| crystal | case | method | remark | result |
|---|---|---|---|---|
| antipolar orthorhombic (Pbca) Hf0.25Zr0.75O2 with Ge on 6.25% of the cation sites | stress-free, one quasi-random Zr23Hf7Ge2O64 cell | HSE06 on r2SCAN+rVV10 geometries | not checked against measurements | offset of the highest occupied level from that of the polar Pca2_1 phase, aligned at the anions 0.11 eV; conduction band minimum relative to that of the polar Pca21 phase (aligned at the anions) -0.33 eV |
| α-cristobalite SiO₂(101) with a single-silanol density of 4.9 nm⁻² | band of the Si-O stretch of OH bonded to Si (the lower in wavenumber of 2 such; one mode per cell) at the reacting site after the step O-SiH3* + H2O → O-SiH2(OH)* + H2 (earlier: SiH3(NiPr2) binds at O-H and loses NiPr2 as HNiPr2), slab model with a cell area of 1.6 nm² | r2SCAN+rVV10 | not checked against measurements; the product may have lower forms | absolute IR intensity A per cell (E-field perpendicular to the surface) 3.8 km/mol |